formula; theory; remark; result
single In atom on defective monolayer h-BN (free-standing, single N vacancy); r2SCAN+rVV10; this method missed its lab check; "−ΔE_ads at the most stable site, relative to the free atom 1.76 eV; energy at the penetration transition state, referenced to the free atom 3.27 eV; most favorable site energy measured from bulk indium 0.89 eV; saddle-point energy for In permeation through the sheet, relative to bulk In 5.91 eV; ΔE_min (ref. adatom on pristine sheet) -1.44 eV; relative energy of the pass-through transition state (zero: adatom on pristine sheet) 3.59 eV"
single Y atom on free-standing graphene with a C monovacancy whose 3 edge atoms are substituted by N; HSE06+rVV10 on r2SCAN+rVV10 geometries; the same calculation in r2SCAN+rVV10 missed its lab check; "−ΔE_ads at the most stable site, relative to the free atom 6.35 eV; ΔE_min (ref. adatom on pristine sheet) -4.66 eV"
one Zr atom on suspended single-layer 1H-MoS2 with two adjacent S2 double vacancies, each an empty column; r2SCAN+rVV10; "this method missed its lab check; a lower state that displaces an atom of the sheet isn't counted"; "−ΔE_ads at the most stable site, relative to the free atom 6.79 eV; most favorable site energy measured from bulk zirconium -0.83 eV; ΔE_min (ref. adatom on pristine sheet) -3.83 eV"
Ni single atom on defective free-standing 1H-WS2 monolayer with one missing W atom; rev-vdW-DF2 on r2SCAN+rVV10 geometries; the same calculation in r2SCAN+rVV10 missed its lab check; "−ΔE_ads at the most stable site, relative to the free atom 7.04 eV; energy at the penetration transition state, referenced to the free atom -6.95 eV; ΔE_min (ref. adatom on pristine sheet) -3.88 eV; relative energy of the pass-through transition state (zero: adatom on pristine sheet) -3.79 eV"
single In atom on free-standing ML 1H-WSe2 with one empty Se column; RPBE on r2SCAN+rVV10 geometries; the same calculation in r2SCAN+rVV10 missed its lab check; "−ΔE_ads at the most stable site, relative to the free atom 1.40 eV; ΔE_min (ref. adatom on pristine sheet) -1.30 eV"
Pt adatom on freestanding h-BN monolayer with one missing hexagonal ring (six atoms); RPBE on r2SCAN+rVV10 geometries; the same calculation in r2SCAN+rVV10 missed its lab check; "−ΔE_ads at the most stable site, relative to the free atom 6.52 eV; ΔE_min (ref. adatom on pristine sheet) -5.49 eV"
one Al atom on suspended single-layer 1T-PtS2 with a closest-spaced pair of V_S, one per face; RPBE on r2SCAN+rVV10 geometries; "the same calculation in r2SCAN+rVV10 missed its lab check; the empty opening is metastable; a lower state that displaces an atom of the sheet isn't counted"; "−ΔE_ads at the most stable site, relative to the free atom 4.34 eV; ΔE_min (ref. adatom on pristine sheet) -3.06 eV"
one Ir atom on a free-standing pristine ZrS2 monolayer with the octahedral 1T structure; rev-vdW-DF2 on r2SCAN+rVV10 geometries; the same calculation in r2SCAN+rVV10 missed its lab check; −ΔE_ads at the most stable site, relative to the free atom 5.63 eV